a-InGaZnO4, In atom (bonded to 6 O; 3.37 Å from the defect) at interstitial H (charge -1; as H on metal; nearest metals Ga at 1.6 Å, In at 2.1 Å, In at 2.7 Å, Zn at 3.3 Å and In at 3.4 Å) | DFT-r2SCAN (remark: such values missed their lab check, which had only other elements; a learned potential made the glass; usually not the lowest form at this charge) | QCC C_Q for In-115: 123 MHz | electric field gradient asymmetry parameter: 0.76
amorphous In-Ga-Zn-O (In:Ga:Zn = 5:1:3), In atom (bonded to 5 O; 3.46 Å from the defect) at an O vacancy holding one H (charge +1; as H on metal; the missing O was bonded to 3 In and 1 Zn; nearest metals Zn at 1.8 Å, In at 2.2 Å, In at 2.3 Å, In at 2.5 Å and In at 3.6 Å) | HSE06 on r2SCAN geometries (remark: such values missed their lab check, which had only other elements; a learned potential made the glass) | QCC C_Q for In-115: -347 MHz
amorphous In-Ga-Zn-O (In:Ga:Zn = 10:1:1), In atom (bonded to 5 O and 1 H; to 6 O without the defect; 2.13 Å from the defect) at an O vacancy holding two H (charge 0; as two H on metals; the missing O was bonded to 4 In; nearest metals In at 2.1 Å, In at 2.2 Å, In at 2.3 Å, In at 2.3 Å and In at 3.4 Å) | LAK on r2SCAN geometries (remark: such values missed their lab check, which had only other elements; a learned potential made the glass; the sign means little, as η is near 1) | QCC C_Q for In-115: 212 MHz
amorphous In-Ga-Zn-O (In:Ga:Zn = 2:1:1), In atom (bonded to 5 O; 2.56 Å from the defect) at interstitial H (charge -1; as a hydroxyl; nearest metals In at 2.5 Å, Zn at 2.5 Å, In at 2.6 Å, In at 2.6 Å and Zn at 2.7 Å) | DFT-r2SCAN (remark: such values missed their lab check, which had only other elements; a learned potential made the glass; metals trap two of the electrons, and in HSE06 such forms are almost never as stable as charge +1) | QCC C_Q for In-115: -114 MHz | electric field gradient asymmetry parameter: 0.46